DFT results

Calculations on the reaction [C4H10N]* + MoCl5 → Cl* + [C4H10N]MoCl4* at a full inhibitor layer of butylamine (bound by BuNH2 → C4H10N* + ½ H2; 5.9 per nm²), less one molecule per cell, on bare Mo(110) (1.54 nm² cell, gas at 10 Pa) with transition-state theory on rev-vdW-DF2//r2SCAN+rVV10 (remark: not checked against measurements; from a constrained structure, not a true saddle; the adsorbed precursor is ionized, so this holds only at about one per cell; the top may be a constrained point on the way into the layer; with estimated vibrations) yield a Arrhenius activation energy of the reaction from the adsorbed state (400 °C) of 0.68 eV and a log10 of the rate constant of the reaction from the adsorbed state in s⁻¹ (400 °C) of 7.1.